First-principles data

La2Si7C5N4F2 in Cmc21
functional: hybrid DFT (HSE06)
calculated lowest direct bandgap: 2.90 eV

SiC (carborundum) in #55, carriers: holes
functional: full matrix elements in PBEsol, on HSE06's bands
hole mobility μ_h (full matrix elements): 280 cm²/Vs